Task: estimate the r2SCAN result for tetragonal Zn4MgO5 (I-4m2) (uniaxial [001] strain of -2.25%).
Answer: volume 11.8 Å³/atom

Task: estimate the PBE result for monoclinic Zn2Be3Mg3S8 (C2/m).
Answer: volume 17.5 Å³/atom